Calculated properties

[AM05] Ga3AlN3P [Imm2], Cm order with 42% unlike pairs (remark: doubtful: it includes the strain energy of another functional's geometry): ΔE relative to the R3m configuration = 21.54 meV/atom